Simulation summary

| Compound | Space group | Method | Result |
|---|---|---|---|
| Gd2S2Te | I4/mmm | DFT-HSE06 | largest spin moment on one atom 6.876 μB |
| ReFe5Ni | R3m | DFT-r2SCAN | density of states within about 0.2 eV of the Fermi level 0.725 states/eV per atom; spin polarisation near the Fermi level -43.02 %; largest spin moment on one atom 3.049 μB |